First-principles data

H-transfer step N2H4(ad) + hfac(ad) → NH2NH(ad) + hfacH(ad) on the (211) facet of Rh, Hhfac: hexafluoroacetylacetone (enol), hfac: hexafluoroacetylacetonate by r²SCAN+rVV10//rev-vdW-DF2 (remark: the same calculation in rev-vdW-DF2 missed its lab check; a lower minimum lies just before the saddle; the slab's lower magnetic state isn't used) -> activation barrier from reactants adsorbed at infinite separation 0.46 eV
vacant O site in amorphous In–Ga–Zn oxide (In:Ga:Zn = 3:1:2), EF at the CBM, referenced to ½O2 by HSE06 (relaxed in HSE06) (remark: a learned potential made the glass; not checked against measurements) -> site-to-site variation (standard deviation) of ΔHf for the defect with charge +2 0.59 eV
amorphous 2:1:1 indium-gallium-zinc oxide, O atom (neighbours Ga at 1.84 Å (which has 3 O), In at 2.21 Å (6 O), In at 2.23 Å (5 O); 2.9 Å from the defect) at an O vacancy (charge +1; the missing O was bonded to 1 In, 1 Ga and 1 Zn; nearest metals Ga at 1.6 Å, In at 2.3 Å, Zn at 2.6 Å, Ga at 3.4 Å and Zn at 3.5 Å) by LAK on r²SCAN geometries (remark: a learned potential made the glass; this form is never the stable one in HSE06) -> s-channel spin population in the atom's projector augmented-wave sphere 0.004 electrons, p spin population ρp inside the atom's PAW sphere 0.060 electrons
cassiterite (stannic oxide), N incorporated on the O sublattice (NO), charge +2, spin 1/2, about C1 symmetry, nucleus: Sn with 6 O at 2.01 to 2.20 Å, 2.93 Å from the atom with the most spin by PBEsol on HSE06 geometries (remark: this charge is never the stable one) -> net spin within the atom's Voronoi cell 0.013 electrons
a free-standing (001) film of 2 cation layers cut from monoclinic (P21/c) HfO2, in-plane lattice relaxed, with areas as cut, bare by one-shot HSE06 on r²SCAN+rVV10 orbitals and geometries (remark: not checked against measurements; the film left that phase as it relaxed, and what it became depends on the search; the k-mesh can miss a band edge) -> average ionization potential of the two surfaces 9.54 eV, E_vac − E_CBM averaged over both faces 2.63 eV, theoretical band gap Eg (counting any surface states) 6.90 eV
the reaction SiH* → H* + Si* on Ni(111) by r²SCAN+rVV10//rev-vdW-DF2 (remark: the same calculation in rev-vdW-DF2 missed its lab check; the saddle is mainly another motion than the bond's breaking) -> forward activation barrier from the adsorbed reactant 0.59 eV
yttrium palladium silicide YPd2Si2 (space group I4/mmm) by RPBE (remark: not checked against measurements) -> a-axis ρ₀λ figure of merit in the constant-mean-free-path approximation 15.3 ×10⁻¹⁶ Ω m², ρ₀λ product along c (constant mean free path approximation) 7.71 ×10⁻¹⁶ Ω m², orientation-averaged ρ₀λ figure of merit in the constant-mean-free-path approximation 11.5 ×10⁻¹⁶ Ω m²
thallium molybdenum telluride TlMo3Te3 (space group P6_3/m), at the r2SCAN equilibrium geometry by PBEsol + Boltzmann transport with a constant mean free path (remark: the same calculation in r2SCAN missed its lab check; without dispersion, so weakly bound layers or chains may lie too far apart; its Fermi surface is small, so slight doping could change this greatly; a component's sign depends on the scattering that is assumed; so anisotropic that a polycrystal's value can lie far from the mean; numerically unsure, as it hardly conducts in one direction) -> ordinary low-field Hall coefficient RH for B ∥ a at 295 K (negative for electrons) 1.17 ×10⁻¹⁰ m³/C, ordinary part of the weak-field Hall coefficient at 295 K for H//c (RH < 0 if electron-like) -806 ×10⁻¹⁰ m³/C, orientationally averaged weak-field ordinary Hall coefficient at 295 K -268 ×10⁻¹⁰ m³/C
α-aluminum oxide (space group R-3c), F incorporated on the O sublattice next to Ge incorporated on the Al sublattice (FO–GeAl), charge 0, atom: Al with 5 O at 1.80 to 1.99 Å and 1 F at 1.91 Å, 1.9 Å from the defect by HSE06 ΔSCF on r²SCAN geometries (remark: such values missed their lab check, which had only other elements) -> Al 2p BE shift vs. pristine crystal 0.42 eV
breakdown of CC(O)O already adsorbed on molybdenum (321) into CO2* and adsorbed C by optB88-vdW//rev-vdW-DF2 (remark: the same calculation in rev-vdW-DF2 missed its lab check; the saddle has no imaginary mode on a rigid slab; the barrier may be too low, as DFT didn't follow the whole path) -> forward activation barrier from the adsorbed reactant 0.93 eV
isolated neutral As–Mo diatomic system, lowest state identified, atoms colliding head-on, vs. initial relative kinetic energy by scalar-relativistic Hartree-Fock (remark: not checked against measurements) -> distance of closest approach at 1 eV 2.104 Å, distance of closest approach at 3 eV 1.933 Å, distance of closest approach at 10 eV 1.674 Å, distance of closest approach at 30 eV 1.417 Å, distance of closest approach at 100 eV 1.125 Å, distance of closest approach at 300 eV 0.863 Å
amorphous Ga-Zn oxide (Ga:Zn = 1:2), O atom (neighbours Zn at 1.89 Å (which has 3 O), Ga at 1.93 Å (4 O), Zn at 2.02 Å (4 O), Zn at 2.31 Å (5 O); 2.36 Å from the defect) at an O vacancy (charge +1; the missing O was bonded to 1 Ga and 2 Zn; nearest metals Ga at 1.8 Å, Zn at 2.1 Å, Zn at 2.3 Å, Zn at 3.2 Å and Ga at 3.4 Å) by r2SCAN (remark: a learned potential made the glass; it may ionize in a larger cell; this form is never the stable one in HSE06) -> s-channel spin population in the atom's projector augmented-wave sphere 0.012 electrons, p spin population ρp inside the atom's PAW sphere 0.051 electrons
bare Ru(0001) slab, reaction HfI4 → HfI3* + I* at a full inhibitor layer of trimethoxy(propyl)silane (bound by Si(nPr)(OMe)3 → SiC6H15O3* + ½ H2; 1.9 per nm²), at a gas pressure of 10 Pa, in a 1.57 nm² simulation cell by transition-state theory on rev-vdW-DF2//r²SCAN+rVV10 (remark: not checked against measurements; from a constrained structure, not a true saddle; other bonds change too; the inhibitors move aside, over an unknown barrier; the top may be a constrained point on the way into the layer; with estimated vibrations) -> log10(r_net / s⁻¹) per site at 150 °C, competing reactions neglected 3.5, log10(r_net / s⁻¹) per site at 250 °C, competing reactions neglected 2.8, log10(r_net / s⁻¹) per site at 350 °C, competing reactions neglected 2.2
aqueous conversion of [MoO3Cl]⁻ (tetrahedral, singlet) to [MoO2Cl(OH)2]⁻ (trigonal bipyramidal, singlet), mass-balanced with liquid-phase water by PBE0-D3(BJ)/SMD//B3LYP-D4 with no outer waters (remark: not checked against measurements) -> change in standard Gibbs free energy at 25 °C 23.0 kJ/mol
monoclinic zirconium dioxide, C incorporated on the O sublattice (CO), charge +3, at a 3-fold site of O, C1 symmetry, local vibrational mode: the highest of 2 by HSE06 at r²SCAN's lattice (remark: its lab check passed, but had no case like this) -> harmonic frequency 1082 cm⁻¹
substitutional ruthenium on an titanium site in a-Ru50Ti50, average over sites by r2SCAN (remark: not checked against measurements; a learned potential made the glass; only 1 site gave a value) -> ΔE_sub, reference: bulk Ru, bulk Ti 0.94 eV
Pca2₁ HfO2 with 3.12% Al on cation sites and 1.56% F on anion sites, fully relaxed, single Hf31AlO63F SQS by LDA (remark: not checked against measurements) -> a-axis length 5.183 Å, lattice constant b 4.967 Å, unit-cell edge c 4.995 Å
wurtzite AlN co-doped with Zn (25% of cation sites) and Ge (25% of cation sites), fully relaxed, single Al24Zn12Ge12N48 SQS by HSE06 (remark: the same calculation in r2SCAN+rVV10 missed its lab check) -> electromechanical coupling coefficient k_t² 2.7 %
ligand redistribution HfCl4(g) + Si2H6(g) → HfHCl3(g) + SiH3SiH2Cl(g) by transition-state theory with Eckart tunneling on r²SCAN-D4//ωB97X-D3(BJ) (remark: not checked against measurements) -> log10 k_HPL at 100 °C (k in cm³/molecule/s) -30.5, log10 k_HPL at 200 °C (k in cm³/molecule/s) -27.1, log10 k_HPL at 300 °C (k in cm³/molecule/s) -24.9, log10 k_HPL at 400 °C (k in cm³/molecule/s) -23.3
amorphous SiO2 with a methylated surface, used as a model of SiOCH, having 2.8 Si-CH3 and 1.4 OH per square nanometer, reaction O-[C4H12NSi]* + CoCp2 → O-Co(C5H5)* + [C4H12NSi]C5H5 (CoCp2 = bis(cyclopentadienyl)cobalt) at a full inhibitor layer of bis(dimethylamino)dimethylsilane (bound by SiMe2(NMe2)2 + H* → SiC4H12N* + C2H7N; 0.7 per nm²), at a gas pressure of 10 Pa, in a 1.45 nm² simulation cell by transition-state theory on HSE06-D3(BJ)//r²SCAN+rVV10 (remark: not checked against measurements; from a constrained structure, not a true saddle; its electronic state is in doubt; one patch of a glass that a learned potential made; the final products' energy is unknown; the slab may have a lower form; with estimated vibrations) -> log10(r_net / s⁻¹) per site at 150 °C, competing reactions neglected -46.8, log10(r_net / s⁻¹) per site at 250 °C, competing reactions neglected -37.9, log10(r_net / s⁻¹) per site at 350 °C, competing reactions neglected -31.8
gas-phase dissociative ionization e⁻ + i-C3F7I → CF3CFICF2⁺ + F + 2 e⁻, parent molecule: heptafluoro-2-iodopropane by r²SCAN-D4//ωB97X-D3(BJ) -> thermochemical onset at 0 K 13.29 eV
the aqueous cleavage of the Si-N bond of Si(NH2)F2-NHSiH3 (a cluster model of silicon nitride) by HF2⁻, 3 further explicit waters, etchant at 1 mol/L, associative path by ωB97M-V/SMD//B3LYP-D4 (remark: this method missed its lab check; ωB97M-V's Si-N barriers are far below those from measured etch rates) -> in vacuo electronic energy contribution to the free energy of activation at 25 °C 38.2 kJ/mol, implicit solvation term in ΔG‡ (25 °C) -7.9 kJ/mol, zero-point energy contribution to the Gibbs free energy of activation at 25 °C -2.7 kJ/mol, ΔH‡_thermal (25 °C, excl. ZPE) -4.9 kJ/mol, entropic component of the activation free energy (−TΔS, 25 °C) 10.3 kJ/mol
wurtzite AlN with Sc on 25% of the cation sites, (0001) film at -2% biaxial strain, one quasi-random Al36Sc12N48 cell by r²SCAN+rVV10 (remark: not checked against measurements) -> a-axis length 3.156 Å, unit-cell edge c 5.095 Å
Ti-alloyed polar Pca2₁ ZrO2 with Ti on 12.5% of cation sites, (001) film, -2% biaxial strain, Zr28Ti4O64 SQS cell, single domain, axis 1 = long axis, axis 3 ∥ P (fluorite reference) by r2SCAN (remark: not checked against measurements) -> e33 -1.44 C/m², e31 -2.70 C/m², e32 -2.83 C/m², e15 -0.38 C/m², e24 0.89 C/m²